DFT-r2SCAN run on IrPt6Pd in P4/mmm, neutral Ir vacancy, 32-atom cell finished: mean outward shift of the defect site's first shell of neighbours = -0.043 Å, largest shift of a host atom = 0.050 Å
DFT-r2SCAN run on RbCu2Br3 in Cmcm, neutral Cu vacancy, 24-atom cell finished: mean outward shift of the defect site's first shell of neighbours = 0.002 Å, largest shift of a host atom = 0.274 Å
DFT-r2SCAN run on FeZr₂Si₂ in #12, Fe_Si⁰ center (9-fold site), calculated in a cell of 30 atoms finished: mean outward shift of the defect site's first shell of neighbours = -0.029 Å, largest shift of a host atom = 0.091 Å
DFT-r2SCAN run on ZnTa₈ in #139, V_Ta⁰ center (next to 12 Ta and 2 Zn), calculated in a cell of 27 atoms finished: mean outward shift of the defect site's first shell of neighbours = -0.032 Å, largest shift of a host atom = 0.127 Å
DFT-r2SCAN run on PdPtSc₂ in #123, Pd_Pt⁰ center, calculated in a cell of 32 atoms finished: mean outward shift of the defect site's first shell of neighbours = 0.013 Å, largest shift of a host atom = 0.021 Å
DFT-r2SCAN run on Sn₂Zr₄CN in #164, Sn_Zr⁰ center (next to 3 C), calculated in a cell of 32 atoms finished: mean outward shift of the defect site's first shell of neighbours = 0.074 Å, largest shift of a host atom = 0.083 Å
r²SCAN+D3(BJ) run on V2Pt3Se5Te5 in P1, neutral Pt vacancy (site 1 of 3), 30-atom cell finished: mean outward shift of the defect site's first shell of neighbours = -0.054 Å, largest shift of a host atom = 0.423 Å
DFT-PBEsol run on Co₂As₂O₇ (cobalt pyroarsenate) in #1, V_As⁰ center (site 1 of 2), calculated in a cell of 33 atoms (remark: not the ground state) finished: mean outward shift of the defect site's first shell of neighbours = 0.091 Å, largest shift of a host atom = 0.873 Å
DFT-r2SCAN run on Cs2NaAsBr6 in Fm-3m, neutral Br vacancy, 30-atom cell finished: mean outward shift of the defect site's first shell of neighbours = -0.113 Å, largest shift of a host atom = 0.326 Å
DFT-PBEsol run on Ni₉MnHf₂ in #123, Mn_Hf⁰ center, calculated in a cell of 48 atoms finished: mean outward shift of the defect site's first shell of neighbours = -0.056 Å, largest shift of a host atom = 0.058 Å
DFT-r2SCAN run on Ga₇As₄Sb₃ in #8, V_Sb⁰ center (site 3 of 3), calculated in a cell of 28 atoms finished: mean outward shift of the defect site's first shell of neighbours = -0.144 Å, largest shift of a host atom = 0.645 Å
DFT-r2SCAN run on Nb₂Sr₃O₇ in #139, V_O⁰ center (site 1 of 3), calculated in a cell of 24 atoms finished: mean outward shift of the defect site's first shell of neighbours = -0.043 Å, largest shift of a host atom = 0.043 Å
DFT-PBEsol run on In₃Pt₁₂Mn in #123, V_In⁰ center (site 1 of 2), calculated in a cell of 32 atoms finished: mean outward shift of the defect site's first shell of neighbours = -0.061 Å, largest shift of a host atom = 0.103 Å
DFT-r2SCAN run on NiSrGe₃ in #107, V_Ge⁰ center (6-fold site), calculated in a cell of 25 atoms finished: mean outward shift of the defect site's first shell of neighbours = 0.204 Å, largest shift of a host atom = 0.206 Å
DFT-r2SCAN run on Mo₃ZrC₂N₂ in #12, Mo_N⁰ center, calculated in a cell of 32 atoms finished: mean outward shift of the defect site's first shell of neighbours = 0.143 Å, largest shift of a host atom = 0.322 Å
DFT-r2SCAN run on Ni₄Pd₂FeMn in #25, V_Ni⁰ center (site 1 of 4), calculated in a cell of 32 atoms finished: mean outward shift of the defect site's first shell of neighbours = -0.016 Å, largest shift of a host atom = 0.120 Å
DFT-r2SCAN run on Ga₃InAg₄La₂ in #115, V_Ga⁰ center (4-fold site), calculated in a cell of 30 atoms finished: mean outward shift of the defect site's first shell of neighbours = 0.017 Å, largest shift of a host atom = 0.106 Å
DFT-HSE06 run on GaTaO4 in I41md, neutral Ta-on-Ga antisite, 48-atom cell finished: mean outward shift of the defect site's first shell of neighbours = 0.038 Å, largest shift of a host atom = 0.171 Å
DFT-PBEsol run on Al₄Ga₃P₃Sb₄ in #8, V_Ga⁰ center (next to 4 Sb), calculated in a cell of 42 atoms finished: mean outward shift of the defect site's first shell of neighbours = -0.419 Å, largest shift of a host atom = 0.476 Å
DFT-r2SCAN run on GaAg₃Ba₄ in #25, V_Ba⁰ center (next to 6 Ag and 1 Ga), calculated in a cell of 32 atoms finished: mean outward shift of the defect site's first shell of neighbours = 0.091 Å, largest shift of a host atom = 0.303 Å
r²SCAN+D3(BJ) run on PtZrSe₂Te₂ in #164, V_Se⁰ center, calculated in a cell of 24 atoms finished: mean outward shift of the defect site's first shell of neighbours = 0.350 Å, largest shift of a host atom = 0.426 Å
DFT-r2SCAN run on NbTaHfC₃ in #156, V_Ta⁰ center (site 1 of 2), calculated in a cell of 48 atoms finished: mean outward shift of the defect site's first shell of neighbours = 0.046 Å, largest shift of a host atom = 0.082 Å
DFT-r2SCAN run on Zn₄HgCdS₆ in #156, V_S⁰ center (site 1 of 6), calculated in a cell of 36 atoms finished: mean outward shift of the defect site's first shell of neighbours = -0.348 Å, largest shift of a host atom = 0.595 Å
DFT-r2SCAN run on Sn₂HfSiO₈ in #119, V_Si⁰ center, calculated in a cell of 48 atoms finished: mean outward shift of the defect site's first shell of neighbours = 0.399 Å, largest shift of a host atom = 0.453 Å